First-principles data

Crystal, Symmetry, System, Theory, Remark, Defect formation energy [eV]
Sc5Ir3, P63/mcm, "neutral O interstitial, 32-atom cell, Ir-rich", HSE06 hybrid DFT, doubtful: it includes the strain energy of another functional's geometry, -5.4
ScNi₆P₄, P-6m2, "neutral vacant Ni site (11-fold site), 33-site supercell, all Δμ = 0 relative to the elemental phases", MACE-MPA-0 (machine-learned potential), -, 1.3
Sc₂Au₂Zn₃, C2/m, "neutral Sc-on-Zn antisite defect (6-fold site), 28-site supercell, all Δμ = 0 relative to the elemental phases", r2SCAN+SOC, doubtful: it includes the strain energy of another functional's geometry, 0.0
ordered Zr₀.₅Ti₁.₅VSi₃, Pm, "neutral N at an interstitial site, 24-site supercell, all Δμ = 0 relative to the elemental phases", r2SCAN+SOC, doubtful: it includes the strain energy of another functional's geometry, -0.9
SrMg2N2, P4mm, "neutral Sr vacancy, 30-atom cell, from the pure elements", PBEsol+D3, doubtful: it includes the strain energy of another functional's geometry, 4.7
GaAl₄B₃P₈, Cm, "neutral vacant P site (site 5 of 6), 32-site supercell, all Δμ = 0 relative to the elemental phases", DFT-LDA, doubtful: it includes the strain energy of another functional's geometry, 2.5
Ca₆Zn₅Sn, Immm, "neutral C at an interstitial site, 24-site supercell, all Δμ = 0 relative to the elemental phases", DFT-LDA, doubtful: it includes the strain energy of another functional's geometry, 1.2
La₂Au₂Al, P4/mbm, "neutral vacant Au site, 30-site supercell, all Δμ = 0 relative to the elemental phases", HSE06 hybrid DFT, doubtful: it includes the strain energy of another functional's geometry, 1.6
KAgCl₃, C2/c, "neutral vacant Cl site (2-fold site), 30-site supercell, all Δμ = 0 relative to the elemental phases", PET-OMat-S (machine-learned potential), doubtful: it relaxed to a cell whose proportions differ from the given one's by over 8%, 1.0
MgPt₉Al₂, P4/mmm, "neutral vacant Al site, 48-site supercell, all Δμ = 0 relative to the elemental phases", r2SCAN+SOC, doubtful: it includes the strain energy of another functional's geometry, 3.6
ordered Ga₀.₇₅Al₀.₂₅N, R3m, "neutral vacant Ga site (site 2 of 3), 32-site supercell, all Δμ = 0 relative to the elemental phases", r2SCAN meta-GGA, -, 7.2
Zr₃N₂, R-3c, "neutral vacant N site, 30-atom supercell, Zr-rich conditions", r2SCAN meta-GGA, -, 0.0
CrAl7, Fm-3m, "neutral Al-on-Cr antisite, 32-atom cell, Al-rich", HSE06 hybrid DFT, doubtful: it includes the strain energy of another functional's geometry, 0.1
FeMnAl₂, P4/mmm, "neutral Fe-on-Mn antisite defect, 32-site supercell, all Δμ = 0 relative to the elemental phases", PET-OMat-S (machine-learned potential), -, 0.0
NbCrN, P4/nmm, "neutral B at an interstitial site, 24-site supercell, all Δμ = 0 relative to the elemental phases", OFR2, doubtful: it includes the strain energy of another functional's geometry, 1.7
CuFe2Ge2, Pmma, "neutral Cu vacancy, 30-atom cell, from the pure elements", r2SCAN meta-GGA, doubtful, 0.6